We ran r2SCAN on double perovskite MgBa2TeO6 and found that its energy separation between the two highest valence bands is 0.00 eV. When CoMgY3 (space group P-1) is calculated with r2SCAN, the occupation n_4d per Y atom is 2.2, the mean energy of the filled yttrium 4d states measured from the Fermi level is -1.32 eV, the occupation n_3d per Co atom is 7.9 and the mean energy of the filled cobalt 3d states measured from the Fermi level is -2.08 eV. We ran r2SCAN on ZnBi2F8 (space group C2/m) and found that its elastic stiffness C11 is 116 GPa, its elastic stiffness C12 is 27.9 GPa, its elastic stiffness C13 is 48.9 GPa, its elastic stiffness C22 is 191 GPa, its elastic stiffness C23 is 62.8 GPa and its elastic stiffness C33 is 103 GPa. We ran r2SCAN+U on FeSr2TlO5 (space group Cmc2_1) and found that its magnetization M is 0.00 μ_B/atom. When Sn4PtPd3Ba2 (space group P-4m2) is calculated with r2SCAN, the ε1 at 633 nm is -8.4 and the imaginary relative permittivity (2nk) at 633 nm is 12. When Na3Np2NbN6 (space group P-1) is calculated with r2SCAN, the spacing between the uppermost valence band and the next one of like spin is 0.00 eV. When HfRh2Ge (space group I4/mmm) is calculated with r2SCAN, the worst-axis resistivity scaling figure of merit ρ0 × λ is 74.3 ×10⁻¹⁶ Ω m². We ran r2SCAN on Al2Ir3Mn (space group P-3m1) and found that its bulk modulus B0 is 241 GPa. We ran r2SCAN on V2CrS4 (space group C2/m) and found that its mean atomic volume is 16.4 Å^3/atom. We ran r2SCAN+U+rVV10 on AuMnAg2Br6 (space group R3) and found that its N(EF) with SOC is 0.68 per eV per atom. When InAu5Sr (space group I-4m2) is calculated with r2SCAN, the orbital-resolved DOS at EF for Sr 4d (eV⁻¹ per Sr atom) is 0.41, the orbital-resolved DOS at EF for Au 5d (eV⁻¹ per Au atom) is 0.058, the orbital-resolved DOS at EF for In 5s (eV⁻¹ per In atom) is 0.075 and the orbital-resolved DOS at EF for In 5p (eV⁻¹ per In atom) is 0.32. When AlGaCdS4 (space group I-4) is calculated with r2SCAN, the distance between the nearest aluminum and sulfur atoms is 2.26 Å, the distance between the nearest gallium and sulfur atoms is 2.29 Å and the distance between the nearest cadmium and sulfur atoms is 2.55 Å. We ran r2SCAN on VBeNaO4 (space group I-4) and found that its density of states effective mass for electrons is 6.8 mₑ, its conduction band effective density of states Nc at room temperature is 4.5e+20 per cm³, its energy separation to the next conduction band is 0.01 eV, its mh* is 8.8 mₑ, its density of states effective mass of holes is 16 mₑ and its effective density of states at the valence band edge at room temperature is 1.7e+21 per cm³. We ran r2SCAN on IrZrSc (space group Pnma) and found that its bulk modulus B0 is 120 GPa. We ran r2SCAN on Np2Li2NaO7 (space group I4/mmm) and found that its magnetization M is 0.00 μ_B/atom. When Cu2As2O7 (space group C2/m) is calculated with r2SCAN, the Vzz(Cu) is -15.2 ×10²¹ V/m², the η of the EFG at Cu is 0.01, the absolute value of eQV_zz/h at the copper nucleus is 81.0 MHz, the highest nuclear quadrupole resonance frequency of copper is 40.5 MHz, the Vzz(As) is 14.4 ×10²¹ V/m² and the η of the EFG at As is 0.31. We ran HSE06 on Be2CsSbBr8 (space group R-3) and found that its calculated band gap is 3.51 eV. When TiFeLi2O4 (space group Cc) is calculated with r2SCAN+U shifted to the HSE06 gap, the refractive index at 589 nm for light polarized at 15° to a is 2.44, the index of refraction for b-polarized light (589 nm) is 2.49 and the refractive index (589 nm, 15° from c) is 2.75. When RaCO3 (space group Pnma) is calculated with r2SCAN, the distance between the nearest carbon and oxygen atoms is 1.29 Å and the distance between the nearest radium and oxygen atoms is 2.83 Å. We ran r2SCAN+rVV10 on SnZrMnSe3 (space group Cmcm) and found that its mean atomic volume is 22.6 Å^3/atom. We ran r2SCAN on FeVZr (space group Amm2) and found that its formation enthalpy is -0.10 eV/atom. When BaSrLa4O8 (space group Pmc21) is calculated with r2SCAN, the formation enthalpy is -3.43 eV/atom. We ran r2SCAN+rVV10 on C4H12GaNO (space group P2_1/c) and found that its density of states effective mass for electrons is 0.81 mₑ, its conduction band effective density of states Nc at room temperature is 1.8e+19 per cm³, its energy separation to the next conduction band is 0.63 eV, its density of states effective mass of holes is 26 mₑ, its effective density of states at the valence band edge at room temperature is 3.4e+21 per cm³ and its energy separation between the two highest valence bands is 0.00 eV. When CuCa2Sr (space group Cmcm) is calculated with r2SCAN, the occupation n_3d per Cu atom is 9.9 and the mean energy of the filled copper 3d states measured from the Fermi level is -2.90 eV. When Pt3Nb5O (space group P6_3/mcm) is calculated with r2SCAN, the bulk modulus B0 is 247 GPa. We ran r2SCAN on Zn2YbSrO2S2 (space group P3m1) and found that its Vzz(Sr) is 8.46 ×10²¹ V/m², its η of the EFG at Sr is 0.00, its absolute value of eQV_zz/h at the strontium nucleus is 62.4 MHz and its highest nuclear quadrupole resonance frequency of strontium is 10.4 MHz. When Sc5CuZn4 (space group P4/mmm) is calculated with r2SCAN, the distance between the nearest scandium and copper atoms is 2.82 Å and the distance between the nearest scandium and zinc atoms is 2.87 Å. When Hg3GeSe2F6 (space group P-3m1) is calculated with r2SCAN+rVV10 shifted to the HSE06 gap, the direct-transition absorption onset at α = 1 × 10⁴ cm⁻¹ is 4.13 eV, the calculated absorption threshold measured from the band-gap energy is 0.38 eV, the direct-transition absorption onset at α = 10 × 10⁴ cm⁻¹ is 4.20 eV, the α_direct at λ = 589 nm is 0.00 per μm and the ideal solar cell efficiency η (thickness L = 0.5 μm, direct absorption) is 0.0 %. When Al5Mn2Hf (space group I4/mmm) is calculated with r2SCAN, the mean atomic volume is 15.2 Å^3/atom. We ran r2SCAN on Cu10YCa (space group Pmmm) and found that its reflectance at a wavelength of 450 nm is 53 %, its reflectance at a wavelength of 550 nm is 61 %, its reflectance at a wavelength of 633 nm is 67 % and its reflectance at a wavelength of 650 nm is 69 %. When C8H8N2Na2O14U (space group P-1) is calculated with r2SCAN+U, the average electron effective mass is 7.10 mₑ. We ran r2SCAN on Na10EuSn12 (space group I-43m) and found that its largest sphere-integrated spin magnetisation is 6.87 μ_B.